According to rev-vdW-DF2//r²SCAN+rVV10, the etch step (*Si)2(*SiH)SiH + HCl(g) → (*Si)(*SiH)SiHCl + *SiH (HCl breaking the Si-Si back bond; doped with P; P in place of a subsurface Si, two bonds from the site) on Si(100)-(2×1):H with one H per dimer atom (1.18 nm² cell) (remark: r2SCAN+rVV10 missed its lab check on barriers; a state is metallic, and so sensitive to the k-mesh; for very heavy doping, and the dopant's effect is uncertain by about 0.1 eV; other bonds change too) has an activation barrier (from the adsorbed state) of 1.21 eV, a transition-state energy (relative to the separated reactants) of 1.01 eV, a reverse barrier (from an intermediate) of 0.80 eV and an overall barrier (largest rise from any state to a later one) of 1.21 eV.
According to HSE06-D3(BJ)//r²SCAN+rVV10, the etch step (*Si)SiH3 + *Ge-H → *Si-*Ge + SiH4(g) (SiH4 leaving, with a neighbour's H; once the site has reacted with 2 H2) on Si₀.₅Ge₀.₅(100)-(2×1):H (one H per dimer atom) (at the Si that starts bonded to H at 1.48, H at 1.49, H at 1.49 and Si at 2.35 Å, whose 2.35 Å bond breaks, 1.22 nm² cell) (remark: r2SCAN+rVV10 missed its lab check on barriers; a lower path may exist; one random arrangement of the alloy) has an activation barrier of 2.12 eV and an overall barrier (largest rise from any state to a later one, desorption included) of 2.17 eV.
At the rev-vdW-DF2//r²SCAN+rVV10 level, the reaction O-AlMe(OH)* + H2O → O-Al(OH)2* + CH4 (co-reactant's ligand exchange; following O-H* + AlMe3 → O-AlMe2* + CH4 and then O-AlMe2* + H2O → O-AlMe(OH)* + CH4; the grafted Al is bonded to one O and one OH of the surface) on OH-terminated α-cristobalite SiO₂(101) with 4.9 OH nm⁻² as single silanols (1.63 nm² cell) (remark: r2SCAN+rVV10 missed its lab check on barriers) shows an activation barrier (from the adsorbed state) of 1.29 eV, a transition-state energy (relative to the separated reactants) of 0.28 eV and a reverse barrier (from the adsorbed products) of 1.71 eV.
At the RPBE//r²SCAN+rVV10 level, the etch step Br2(g) → Br (on a further Ge) + Br (on the site's neighbour Ge and the site's own Ge), with the surface's Ge-Ge (the named bond) parted (the first reaction of Br2 near the Ge-Ge back bond of (*Ge)2(*GeBr)GeBr) on Ge(100)-(2×1):Br with one Br per dimer atom (1.28 nm² cell) (remark: r2SCAN+rVV10 missed its lab check on barriers; a higher saddle may lie on the way; another bond may react more easily) shows an activation barrier (from the adsorbed state) of 2.07 eV, a transition-state energy (relative to the separated reactants) of 2.19 eV, a reverse barrier of 0.97 eV and an overall barrier (largest rise from any state to a later one) of 2.19 eV.
At the r²SCAN+rVV10 level, the ligand transfer O* + TiF4 → O-TiF3* + F*, which hands F to a top Mg atom (originally bonded to 5 O) on clean MgO(100) (1.41 nm² cell) (remark: not checked against measurements; a higher saddle may lie on the way; the saddle may be that of another motion) shows an activation barrier (from the adsorbed state) of 2.40 eV, a transition-state energy (relative to the separated reactants) of -0.10 eV and a reverse barrier of 0.00 eV.
At the rev-vdW-DF2//r²SCAN+rVV10 level, the reaction O-H* + TiCl4 → O-TiCl3* + HCl (first ligand exchange) on hydroxylated bixbyite Y₂O₃(111) (3.1 bridging OH nm⁻²) (1.94 nm² cell) (remark: r2SCAN+rVV10 missed its lab check on barriers; a lower path may exist) shows an activation barrier (from the adsorbed state) of 0.75 eV, a transition-state energy (relative to the separated reactants) of -1.92 eV and a reverse barrier (from the adsorbed products) of 0.03 eV.
At the RPBE//r²SCAN+rVV10 level, the ligand transfer F* + SiH4 → H* + SiH3F, which hands H to a top Li atom (originally bonded to 5 F) on LiF(100) (1.18 nm² cell) (remark: r2SCAN+rVV10 missed its lab check on barriers; no saddle was found; the product has a lower form) shows an activation barrier (from the adsorbed state) of 2.82 eV and an overall barrier (largest rise from any state to a later one, desorption included) of 2.94 eV.
According to r²SCAN+rVV10, the etch step HF(g) → F (on 1 Ga) + H (on 1 Sb) (HF splitting its H-F bond, starting over Ga and Sb) on clean GaSb(110) surface (1.58 nm² cell) (remark: not checked against measurements) has an activation barrier (from the adsorbed state) of 0.50 eV, a transition-state energy (relative to the separated reactants) of 0.04 eV and a reverse barrier of 0.51 eV.